PBE+D2 gives Mg₃ZnSi₄N₈ in P1, #1 a theoretical electronic band gap of 3.8 eV.